{"formula": "Ba2GaNbO6", "sg": "P4/mmm, tetragonal", "case": "-2.4% [100] uniaxial strain", "xc": "PBEsol", "remark": "doubtful", "direction-averaged hole mass mh (harmonic mean) [mₑ]": 1.417}
{"formula": "TiMnCoSn", "sg": "F-43m, cubic", "xc": "BEEF-vdW", "heat of formation [eV/atom]": -0.24}
{"formula": "RuCuPtAl", "sg": "F-43m", "xc": "r2SCAN+SOC", "remark": "doubtful", "magnetic moment per atom [Bohr magnetons per atom]": 0.28}
{"formula": "SrPdBr6", "sg": "R-3, rhombohedral", "case": "+2% [1-100] uniaxial strain", "xc": "r2SCAN", "theoretical VBM–CBM gap [eV]": 0.94}
{"formula": "In4Cd3", "sg": "R-3m, rhombohedral", "xc": "revTPSS", "average DOS within approximately ±0.2 eV of the Fermi level [states/eV per atom]": 0.448}
{"formula": "LaAuCu2", "sg": "Cmcm, orthorhombic", "xc": "r2SCAN", "density [g/cc]": 9.973, "mean nearest-neighbour (NN) spacing [Å]": 2.668, "length of lattice vector a [Å]": 4.515, "unit-cell parameter b [Å]": 10.31, "c [Å]": 6.626, "smallest separation between any gold atom and another atom [Å]": 2.716}
{"formula": "Pt6HfGe4", "sg": "P-6m2, hexagonal", "xc": "WC", "volume [Å³ per atom]": 16.4}
{"formula": "Cr4Fe2AlGa", "sg": "Pmmn, orthorhombic", "xc": "r2SCAN", "length of lattice vector a [Å]": 2.857, "unit-cell parameter b [Å]": 3.892, "c [Å]": 16.35, "density [g/cc]": 7.608, "mean nearest-neighbour (NN) spacing [Å]": 2.416, "shortest Ga nearest-neighbour distance [Å]": 2.414}
{"formula": "GeSi4C5", "sg": "P3m1, trigonal", "case": "in the SnSi4C5 lattice", "xc": "GFN1-xTB (tight binding)", "second-order elastic constant C33 [GPa]": 407.7, "second-order elastic constant C44 [GPa]": 108.6, "Poisson's ratio from the Hill-averaged bulk and shear moduli": 0.218, "aggregate compressional wave velocity VP [km/s]": 10.08, "speed of sound (shear waves, polycrystal) [km/s]": 6.052, "Debye temperature derived from elastic moduli [K]": 879.1}
{"formula": "beta-SnS", "sg": "Cmcm, orthorhombic", "case": "+2% equibiaxial strain in (010), other strain components zero", "measured": "unstrained SnS (Pnma): electron mass 0.45 m_e (density-of-states, approximate)", "xc": "HSE06", "electron band mass [mₑ]": 0.24}
{"formula": "NaCd2InSe4", "sg": "I-42m, tetragonal", "xc": "GW (G0W0@PBE)", "theoretical minimum direct band gap [eV]": 1.905}
{"formula": "Li2CaGe", "sg": "Fm-3m, cubic", "xc": "HSE06", "Poisson's ratio from the Hill-averaged bulk and shear moduli": 0.207, "aggregate compressional wave velocity VP [km/s]": 5.217, "speed of sound (shear waves, polycrystal) [km/s]": 3.170, "Debye temperature derived from elastic moduli [K]": 397.8}